DFT results

crystal	space group	case	theory	remark	result
Mo	Im-3m	in hydrostatic tension	RPBE	past the first instability in r2SCAN	stress under hydrostatic tension at 6% mean linear strain 29.7 GPa; stress under hydrostatic tension at 8% mean linear strain 34.6 GPa; stress under hydrostatic tension at 10% mean linear strain 37.8 GPa; stress under hydrostatic tension at 12% mean linear strain 39.7 GPa; stress under hydrostatic tension at 14% mean linear strain 40.5 GPa; stress under hydrostatic tension at 16% mean linear strain 40.6 GPa
Ta	Im-3m, no. 229	hydrostatic tensile loading	RPBE	past the first instability in r2SCAN	stress under hydrostatic tension at 8% mean linear strain 27.8 GPa; stress under hydrostatic tension at 10% mean linear strain 30.8 GPa; stress under hydrostatic tension at 12% mean linear strain 32.8 GPa; stress under hydrostatic tension at 14% mean linear strain 33.9 GPa; stress under hydrostatic tension at 16% mean linear strain 34.4 GPa; stress under hydrostatic tension at 18% mean linear strain 34.3 GPa
LiNbO3	R3c	LiNbO3-type structure, in hydrostatic tension	r2SCAN	past the first instability in r2SCAN	stress under hydrostatic tension at 4.5% mean linear strain 9.20 GPa; stress under hydrostatic tension at 5% mean linear strain 9.33 GPa; stress under hydrostatic tension at 5.5% mean linear strain 9.40 GPa; stress under hydrostatic tension at 6% mean linear strain 9.43 GPa; stress under hydrostatic tension at 7% mean linear strain 9.08 GPa; stress under hydrostatic tension at 8% mean linear strain 8.83 GPa
Al	Fm-3m, no. 225	hydrostatic tensile loading	PBEsol	-	stress under hydrostatic tension at 0.8% mean linear strain 1.86 GPa; stress under hydrostatic tension at 2% mean linear strain 4.26 GPa; stress under hydrostatic tension at 4% mean linear strain 7.37 GPa; stress under hydrostatic tension at 6% mean linear strain 9.55 GPa; stress under hydrostatic tension at 8% mean linear strain 11.0 GPa; stress under hydrostatic tension at 10% mean linear strain 11.9 GPa
Al2O3	R-3c	corundum-type structure, in hydrostatic tension	r2SCAN	past the first instability in r2SCAN	stress under hydrostatic tension at 10% mean linear strain 41.5 GPa; stress under hydrostatic tension at 11% mean linear strain 42.5 GPa; stress under hydrostatic tension at 12% mean linear strain 42.9 GPa; stress under hydrostatic tension at 13% mean linear strain 42.5 GPa; stress under hydrostatic tension at 14% mean linear strain 40.6 GPa
GaAs	F-43m, no. 216	hydrostatic tensile loading	r2SCAN	-	stress under hydrostatic tension at 12% mean linear strain 11.0 GPa; stress under hydrostatic tension at 14% mean linear strain 11.1 GPa; stress under hydrostatic tension at 16% mean linear strain 11.1 GPa; stress under hydrostatic tension at 18% mean linear strain 10.9 GPa
Cu	Fm-3m, no. 225	hydrostatic tensile loading	PBEsol	-	stress under hydrostatic tension at 0.8% mean linear strain 3.76 GPa; stress under hydrostatic tension at 2% mean linear strain 8.54 GPa; stress under hydrostatic tension at 4% mean linear strain 14.6 GPa; stress under hydrostatic tension at 6% mean linear strain 18.8 GPa; stress under hydrostatic tension at 8% mean linear strain 21.5 GPa; stress under hydrostatic tension at 10% mean linear strain 23.1 GPa